First-principles data

Task: estimate the DFT (PBEsol) result for a neutral Sc vacancy in ScHf2C3 (space group P-3m1) (24-atom cell).
Answer: mean outward NN displacement Δr around the defect 0.086 Å and maximum atomic displacement in the host lattice 0.086 Å